{"compound": "K5Sr2Sb3", "space_group": "Fmmm", "system": "Ba substituting for K (12-fold site), 1 in 15", "method": "DFT-PBE", "a-axis length [angstrom]": 8.105, "unit-cell parameter b [angstrom]": 8.097, "lattice constant c [angstrom]": 26.39, "avg. dopant–NN distance (12 neighbors) [angstrom]": 3.936, "ΔV/V (per-atom volumes) [%]": 1.258}
{"compound": "CdPb2Br6", "system": "sheet", "method": "HSE06@PBE", "electron affinity χ [eV]": 3.6}
{"compound": "F4MgZn", "space_group": "Cmmm", "system": "(1 0 0) slab, thickness t = 16.8 Å", "method": "PBE0@PBE", "electron affinity χ [eV]": 3.8}
{"compound": "Mo3SeTe7W", "space_group": "Pm", "system": "freestanding sheet, N = 2 layers", "method": "PBE+D3(BJ)", "cleavage energy [J/m^2]": 0.6}